First-principles data

At the a calculation of effective masses (r²SCAN on HSE06's structure, without spin-orbit coupling) level, HfGeO<sub>4</sub> (space group I4<sub>1</sub>/amd) shows a hole mass in the lightest direction of 2.07 mₑ, a hole mass in the heaviest direction of 5.72 mₑ, a holes' distance to the next band at their edge of 0.19 eV, an electrons' least distance to the next band, among the states near their edge of 1.27 eV and a holes' least distance to the next band, among the states near their edge of 0.06 eV.
According to DFT-r2SCAN, Ga(H<sub>2</sub>PO<sub>2</sub>)<sub>3</sub> (space group R-3c) has a calculated least direct gap of 5.99 eV.
At the DFT-PBEsol level, YMgCd<sub>2</sub> (space group Fm-3m) shows a resistivity at 300 K of 11.3 μΩ cm.
At the r²SCAN+rVV10, harmonic level, CaMgCdBr<sub>6</sub> (space group P312) shows a lowest optical phonon at Γ (negative if imaginary) by r2SCAN of 41 cm⁻¹, a highest phonon at Γ without the LO shift by r2SCAN of 246 cm⁻¹, a lowest phonon among the waves that double the cell (negative if imaginary) by r2SCAN of 19 cm⁻¹, a most imaginary phonon (negative, or 0 if there is none) by r2SCAN of 0 cm⁻¹, a top of the phonon spectrum by r2SCAN of 272 cm⁻¹ and a mean phonon frequency by r2SCAN of 125 cm⁻¹.
According to r²SCAN+rVV10, Y<sub>2</sub>Br<sub>3</sub> (space group C2/m) (remark: without LO-TO splitting) has a highest zone-center phonon of 211 cm-1.
According to HSE06 with spin-orbit coupling, BaZnAsP (space group Imm2) has a spin splitting at the conduction edge in HSE06 of 0.000 meV, a band gap with spin-orbit coupling in HSE06 of 0.40 eV, a spin splitting at the valence edge in HSE06 of 0.000 meV, a Rashba coefficient of the conduction edge in HSE06 of 0.03 eV Å, an excess of the least direct gap over the band gap with spin-orbit coupling in HSE06 of 0.08 eV and a valley splitting of the valence edge in HSE06 of 0.000 meV.
According to DFT-r2SCAN, LuIr<sub>3</sub>B<sub>2</sub> (space group P6/mmm) has a magnetic moment of 0.00 μB/atom.
At the r²SCAN+rVV10 with independent particles and HSE06's gap level, Y<sub>2</sub>O<sub>2</sub>(O<sub>2</sub>) (space group C2/m) (gap: HSE06, wavelength: 589, thickness: 500) shows a spread of the onset of absorption between polarisations of 0.07 eV, an absorption coefficient at 589 nm of 0.00 per μm, an electronic permittivity by independent particles of 3.67 and a Abbe number of 48.1.
At the DFT-r2SCAN level, Mg<sub>4</sub>Rh<sub>3</sub>Sb (space group Im-3m) shows a magnetic moment of 0.00 μB/atom.
At the DFT-r2SCAN level, PdPtAl4 (space group P4/mmm) shows a volume of 17.1 Å³/atom.
At the r²SCAN+rVV10 level, Th<sub>3</sub>Si<sub>3</sub>Br<sub>2</sub> (space group C2/m) shows a spin polarisation of the current, negative for the minority spin of 0.0 %, a root-mean-square Fermi velocity of 3.57 10⁵ m/s, a lowest plasma frequency of any direction of 0.96 eV, a resistivity times mean free path of 35.7 10⁻¹⁶ Ω m², a resistivity times mean free path, along the best axis of 19.7 10⁻¹⁶ Ω m² and a resistivity times mean free path, along the worst axis of 151.5 10⁻¹⁶ Ω m².
According to DFT-r2SCAN, KTlCu<sub>2</sub>O<sub>2</sub> (space group Imm2) has an electron effective mass of 0.60 m_e.
At the DFT-r2SCAN level, CoBe2 (space group I4/mmm) shows a formation energy of -0.19 eV/atom.
At the DFT-r2SCAN level, RbLiHfF<sub>6</sub> (space group Pnma) shows an electronic permittivity of 2.03, a lowest optical vibration at Γ of 11 cm⁻¹ and a highest vibration at Γ, with the longitudinal shift of 611 cm⁻¹.
At the r²SCAN+rVV10 level, La<sub>2</sub>ZnSb<sub>4</sub> (space group P-4m2) shows a highest plasma frequency of any direction of 5.28 eV and a difference between the highest and the lowest plasma frequency of 3.51 eV.
At the DFT-r2SCAN level, Pt2Cd2In (space group P4/mbm) shows a magnetic moment of 0.00 μB/atom.
At the r²SCAN+rVV10 with independent particles and HSE06's gap, where absorption reaches 1 per μm level, RbTaB<sub>6</sub>O<sub>12</sub> (space group R-3c) (gap: HSE06, wavelength: 173, thickness: 500) shows a photon energy at which absorption reaches 1 per μm of 6.58 eV.
According to DFT-r2SCAN, TlScS<sub>2</sub> (space group R-3m) has a formation energy of -1.60 eV/atom.
According to DFT-r2SCAN, KBH<sub>4</sub> (space group R3m) has a largest coupling of a longitudinal thickness vibration of 20.7 %, a largest longitudinal piezoelectric stress coefficient of 0.34 C/m², a largest transverse coefficient e31,f of a clamped film of 0.40 C/m², a largest harvesting figure e31,f²/ε of 3.7 GPa and a largest coupling of a shear thickness vibration of 35.1 %.
According to r²SCAN+rVV10, NaSrP (space group P-62m) has a formation energy of -1.00 eV/atom.
According to DFT-r2SCAN, LaRhGeSi (space group Cmcm) has a volume of 20.1 Å³/atom.
According to G0W0 with spin-orbit coupling, HgMoO4 (space group C2/c) has a calculated band gap of 3.94 eV.
According to r²SCAN+rVV10, cubic antiperovskite Na<sub>3</sub>OCl has a calculated band gap of 2.72 eV.
According to r²SCAN+rVV10, AgNbS<sub>2</sub> (space group P6<sub>3</sub>/mmc) has a density of 5.83 g/cm³, a cohesive energy of 4.97 eV/atom and a states at Fermi level of 0.097 per eV per atom.